Relaxed structures from a DFT study of the aqueous cleavage of the Hf-N bond of Hf(OH)3-NH2 (a cluster model of the oxidised surface of a nitride of Hf) by H2O2 (keeping its O-O bond); 3 further explicit waters

They can include metastable forms and fragments. Learned potentials proposed many of the starting structures.

An intermediate (13 H, 1 Hf, 1 N and 8 O atoms, singlet), relaxed in B3LYP-D4 in a continuum of water:
23
pbc="F F F"
O 1.944 -0.291 -0.268
Hf 0.455 0.128 1.02
O 1.418 -0.049 2.767
O -0.464 -1.706 0.867
N 1.196 2.401 0.926
O -0.512 0.849 -1.065
O -1.876 1.317 -0.951
O -0.382 -3.19 -1.336
O -1.354 1.017 1.563
O -0.59 -0.997 -2.877
H 2.158 -0.032 -1.172
H 0.49 -3.61 -1.386
H -1.234 -1.929 1.408
H 0.889 2.871 0.069
H 0.853 2.969 1.706
H 2.217 2.47 0.943
H -0.384 -2.684 -0.472
H -0.523 -1.861 -2.384
H 1.056 0.099 3.651
H -1.955 1.288 0.053
H -1.391 1.85 2.055
H -1.438 -1.029 -3.345
H -0.572 0.118 -1.773
